B2GP-PLYP-D3(BJ)//ωB97X-D3(BJ) run on the gas-phase dissociative ionization e⁻ + Pd(NH2)(acac) → Pd(acac) + NH2⁺ + 2 e⁻, acac: acetylacetonato (remark: not checked against measurements) finished: thermochemical threshold energy at 0 K = 13.28 eV
B2GP-PLYP-D3(BJ)//ωB97X-D3(BJ) run on gas-phase EI fragmentation pathway Cr(CO)5(PF3) + e⁻ → [Cr(CO)4(PF3)]⁺ + CO + 2e⁻ (remark: not checked against measurements; the double hybrid and the other functionals disagree; a ground state's spin is unsure) finished: thermochemical threshold energy at 0 K = 11.02 eV
ωB97M-V//ωB97X-D3(BJ) run on gas-phase dissociative electron attachment e⁻ + Y(OH)(OiPr)2 → Y(OiPr)2⁻ + OH (remark: not checked against measurements) finished: thermochemical threshold energy at 0 K = 4.50 eV
B2GP-PLYP-D3(BJ)//ωB97X-D3(BJ) run on gas-phase ion-pair formation e⁻ + TiH(iPr)3 → TiH(iPr)2⁺ + iPr⁻ + e⁻ (remark: not checked against measurements) finished: thermochemical threshold energy at 0 K = 8.27 eV
r2SCAN-D4//ωB97X-D3(BJ) run on gas-phase dissociative electron attachment e⁻ + MgCl(NEtMe) → MgCl⁻ + NEtMe (remark: not checked against measurements) finished: thermochemical threshold energy at 0 K = 1.28 eV
r2SCAN-D4//ωB97X-D3(BJ) run on gas-phase dissociative ionization e⁻ + Rh(NMe2)3 → Rh(NMe2)2 + NMe2⁺ (rearranged) + 2 e⁻ (remark: not checked against measurements) finished: thermochemical threshold energy at 0 K = 8.54 eV
B2GP-PLYP-D3(BJ)//ωB97X-D3(BJ) run on gas-phase dissociative ionization e⁻ + Y(NMe2)2(OH) → Y(NMe2)(OH)⁺ + NMe2 + 2 e⁻ (remark: not checked against measurements) finished: thermochemical threshold energy at 0 K = 8.89 eV
PBE0-D3(BJ)//ωB97X-D3(BJ) run on the gas-phase dissociative electron attachment e⁻ + SeH(NiPr2) → Se(NiPr2) + H⁻ (remark: not checked against measurements) finished: thermochemical threshold energy at 0 K = 1.92 eV
B2GP-PLYP-D3(BJ)//ωB97X-D3(BJ) run on the gas-phase dissociative ionization e⁻ + Y(OAc)3 → Y(OAc)2 + OAc⁺ (rearranged) + 2 e⁻ (remark: not checked against measurements) finished: thermochemical threshold energy at 0 K = 13.81 eV
B2GP-PLYP-D3(BJ)//ωB97X-D3(BJ) run on gas-phase dissociative ionization e⁻ + W(CO)5(PMe3) → W(CO)5 + PMe3⁺ + 2 e⁻ (remark: not checked against measurements) finished: thermochemical threshold energy at 0 K = 10.24 eV
r2SCAN-D4//ωB97X-D3(BJ) run on the gas-phase ion-pair formation e⁻ + Y(iPr-fmd)3 → Y(iPr-fmd)2⁺ + iPr-fmd⁻ + e⁻, iPr-fmd: N,N'-diisopropylformamidinato (remark: not checked against measurements) finished: thermochemical threshold energy at 0 K = 7.15 eV
CCSD(T)//ωB97X-D3(BJ) run on gas-phase ion-pair formation e⁻ + Se(NH2)(OtBu) → Se(OtBu)⁺ + NH2⁻ + e⁻ (remark: not checked against measurements) finished: thermochemical threshold energy at 0 K = 10.09 eV
CCSD(T)//ωB97X-D3(BJ) run on the gas-phase dissociative ionization e⁻ + SbCl2(OtBu) → SbCl(OtBu)⁺ + Cl + 2 e⁻ (remark: not checked against measurements) finished: thermochemical threshold energy at 0 K = 10.83 eV
CCSD(T)//ωB97X-D3(BJ) run on gas-phase dissociative electron attachment e⁻ + La(NH2)(OEt)2 → La(NH2)(OEt) + OEt⁻ (remark: not checked against measurements) finished: thermochemical threshold energy at 0 K = 3.07 eV
PBE0-D3(BJ)//ωB97X-D3(BJ) run on gas-phase dissociative electron attachment e⁻ + BCpMe2 → BCpMe⁻ + CH3 (remark: not checked against measurements) finished: thermochemical threshold energy at 0 K = 2.86 eV
r2SCAN-D4//ωB97X-D3(BJ) run on gas-phase dissociative electron attachment e⁻ + Ga(OH)(Me-amd)2 → Ga(OH)(Me-amd) + Me-amd⁻, Me-amd: N,N'-dimethylacetamidinato (remark: not checked against measurements) finished: thermochemical threshold energy at 0 K = 1.89 eV
B2GP-PLYP-D3(BJ)//ωB97X-D3(BJ) run on the gas-phase dissociative ionization e⁻ + Sc(SMe)3 → Sc(SMe)2 + SMe⁺ (rearranged) + 2 e⁻ (remark: not checked against measurements) finished: thermochemical threshold energy at 0 K = 11.83 eV
CCSD(T)//ωB97X-D3(BJ) run on gas-phase ion-pair formation e⁻ + Se(OH)(OtBu) → Se(OtBu)⁺ + OH⁻ + e⁻ (remark: not checked against measurements) finished: thermochemical threshold energy at 0 K = 9.36 eV
CCSD(T)//ωB97X-D3(BJ) run on the gas-phase dissociative electron attachment e⁻ + BCl2(dmae) → BCl2 + dmae⁻, dmae: 2-dimethylaminoethoxo (remark: not checked against measurements) finished: thermochemical threshold energy at 0 K = 4.67 eV
r2SCAN-D4//ωB97X-D3(BJ) run on the gas-phase ion-pair formation e⁻ + ScCl3(PMe3) → ScCl3⁻ + PMe3⁺ + e⁻ (remark: not checked against measurements) finished: thermochemical threshold energy at 0 K = 7.28 eV
PBE0-D3(BJ)//ωB97X-D3(BJ) run on gas-phase dissociative ionization e⁻ + AsMe2(OtBu) → AsMe2⁺ + OtBu + 2 e⁻ (remark: not checked against measurements) finished: thermochemical threshold energy at 0 K = 10.83 eV
CCSD(T)//ωB97X-D3(BJ) run on the gas-phase dissociative ionization e⁻ + C2F5CH=CH2 → CH2CHCF2CF2⁺ + F + 2 e⁻, parent molecule: 3,3,4,4,4-pentafluoro-1-butene finished: thermochemical threshold energy at 0 K = 13.77 eV
r2SCAN-D4//ωB97X-D3(BJ) run on gas-phase dissociative ionization e⁻ + V(OH)(OEt)3 → V(OEt)3 + OH⁺ + 2 e⁻ (remark: not checked against measurements) finished: thermochemical threshold energy at 0 K = 17.25 eV
B2GP-PLYP-D3(BJ)//ωB97X-D3(BJ) run on gas-phase dissociative electron attachment e⁻ + TeCl(NEt2) → Te(NEt2) + Cl⁻ (remark: not checked against measurements) finished: thermochemical threshold energy at 0 K = -0.85 eV
r2SCAN-D4//ωB97X-D3(BJ) run on gas-phase ion-pair formation e⁻ + MoCl5(OSiMe3) → MoCl4(OSiMe3)⁺ + Cl⁻ + e⁻ (remark: not checked against measurements) finished: thermochemical threshold energy at 0 K = 6.32 eV
PBE0-D3(BJ)//ωB97X-D3(BJ) run on gas-phase dissociative electron attachment e⁻ + LaH(NMe2)2 → La(NMe2)2⁻ + H (remark: not checked against measurements) finished: thermochemical threshold energy at 0 K = 2.26 eV
CCSD(T)//ωB97X-D3(BJ) run on ReOCl3⁻ formation by electron attachment to gas-phase ReO2Cl3 with loss of a neutral oxygen atom (remark: not checked against measurements; a large triples correction) finished: thermochemical threshold energy at 0 K = 1.97 eV
CCSD(T)//ωB97X-D3(BJ) run on the gas-phase dissociative ionization e⁻ + CoCl2(NCMe) → CoCl2 + MeCN⁺ + 2 e⁻, NCMe: acetonitrile (remark: not checked against measurements) finished: thermochemical threshold energy at 0 K = 13.07 eV
PBE0-D3(BJ)//ωB97X-D3(BJ) run on the gas-phase ion-pair formation e⁻ + IrCp(CO)(thf) → IrCp(thf)⁻ (as loosely held pieces) + CO⁺ + e⁻, thf: tetrahydrofuran (remark: not checked against measurements; a ground state's spin is unsure) finished: thermochemical threshold energy at 0 K = 16.73 eV
ωB97M-V//ωB97X-D3(BJ) run on gas-phase dissociative ionization e⁻ + ScH(iPr)2 → Sc(iPr)2⁺ (rearranged) + H + 2 e⁻ (remark: not checked against measurements) finished: thermochemical threshold energy at 0 K = 8.06 eV
PBE0-D3(BJ)//ωB97X-D3(BJ) run on gas-phase dissociative electron attachment e⁻ + SbMe2(OiPr) → SbMe2 + OiPr⁻ (remark: not checked against measurements) finished: thermochemical threshold energy at 0 K = 1.25 eV
CCSD(T)//ωB97X-D3(BJ) run on appearance of Cl⁺ from gaseous WCl4(NH2) under electron impact (co-products: WCl3(NH2) + 2 e⁻) (remark: not checked against measurements) finished: thermochemical threshold energy at 0 K = 16.24 eV